{"formula": "AlN₄Ti₃", "sg": "Pm3̄m, No. 221", "case": "neutral Al-site vacancy, Al-rich regime", "xc": "r²SCAN", "defect formation energy without geometry optimisation [eV]": 0.88, "total moment difference (final − initial) [μB]": 0.0}
{"formula": "FeNb₂Ni₃", "sg": "P6₃/mmc, No. 194", "case": "neutral Nb-site vacancy, Nb-rich regime", "xc": "r²SCAN", "defect formation energy without geometry optimisation [eV]": 2.62, "total moment difference (final − initial) [μB]": -1.1}
{"formula": "AsKLi₂", "sg": "Pmmn, No. 59", "case": "neutral Li-site vacancy, Li-rich regime", "xc": "r²SCAN", "defect formation energy without geometry optimisation [eV]": 2.05}
{"formula": "PbSb2O6-type CaO₆Sb₂", "case": "neutral Sb-site vacancy, Sb-rich regime", "xc": "r²SCAN", "defect formation energy without geometry optimisation [eV]": 13.74, "total moment difference (final − initial) [μB]": 1}
{"formula": "LaCuOS", "sg": "P4/nmm", "case": "neutral O vacancy, O-rich", "xc": "r²SCAN", "defect formation energy without geometry optimisation [eV]": 6.65, "total moment difference (final − initial) [μB]": 0.0}
{"formula": "B27-BTi", "case": "neutral B-site vacancy, B-rich regime", "xc": "r²SCAN", "defect formation energy without geometry optimisation [eV]": 3.86, "total moment difference (final − initial) [μB]": 0.0}
{"formula": "Ba₂C₂F₃O₆Y", "sg": "Pbcn, No. 60", "case": "neutral Ba-site vacancy, Ba-rich regime", "xc": "r²SCAN", "defect formation energy without geometry optimisation [eV]": 12.38}
{"formula": "EuP₂Rh₂", "sg": "I4/mmm, No. 139", "case": "neutral P-site vacancy, P-rich regime", "xc": "r²SCAN", "defect formation energy without geometry optimisation [eV]": 2.50, "total moment difference (final − initial) [μB]": 0.4}
{"formula": "Al₁₄Ca₁₁O₃₂", "sg": "C2, No. 5", "case": "neutral Al-site vacancy, Wyckoff 4c, x = 0.23, y = 0.88, z = 0.21, aluminum-rich", "xc": "r²SCAN", "defect formation energy without geometry optimisation [eV]": 13.80, "total moment difference (final − initial) [μB]": 1}
{"formula": "AcCs₂O₆Pu", "sg": "Fm3̄m, No. 225", "case": "neutral Ac-site vacancy, Ac-rich regime", "xc": "r²SCAN", "defect formation energy without geometry optimisation [eV]": 14.38, "total moment difference (final − initial) [μB]": 1}
{"formula": "Ba₂F₆Pd", "sg": "Cmce, No. 64", "case": "neutral F-site vacancy, at (0.08, 0.16, 0.84), Wyckoff 16g, in the F-rich regime", "xc": "r²SCAN", "defect formation energy without geometry optimisation [eV]": 4.63, "total moment difference (final − initial) [μB]": 1}
{"formula": "CZn₃Zr₃", "sg": "Fd3̄m, No. 227", "case": "neutral Zn-site vacancy, 32e site (0.2, 0.2, 0.2), under Zn-rich conditions", "xc": "r²SCAN", "defect formation energy without geometry optimisation [eV]": 2.26}